DFT results

At the r2SCAN level, monoclinic Bi3S4Cl (C2/m) shows a high-frequency relative permittivity of 7.40, a lowest optical phonon frequency at Γ of 22 1/cm, a maximum zone-center phonon frequency with LO-TO splitting of 298 1/cm and an average frequency of the IR-active modes of 75 1/cm.
At the MS2 level, monoclinic NbTiDyCaO4N2 (P21) shows a formation enthalpy of -2.6 eV per atom.
At the mBJ level, tetragonal indium monoxide (I4/mmm) shows a theoretical mBJ band gap indirectness (E_dir − Eg) of 0.00 eV.
At the r2SCAN, harmonic level, tetragonal BePt6RhTiSi (I4mm) shows a r2SCAN wavenumber of the lowest Γ-point optical phonon (negative when imaginary) of 63 1/cm, an ω_max(Γ) (r2SCAN, no LO-TO splitting) of 463 1/cm, a r2SCAN frequency of the softest cell-doubling mode (imaginary shown as negative) of 29 1/cm, a most negative vibrational frequency with the r2SCAN meta-GGA (0 if all frequencies are real) of 0 1/cm, a maximum phonon frequency (r2SCAN) of 468 1/cm and a r²SCAN mean phonon frequency of 194 1/cm.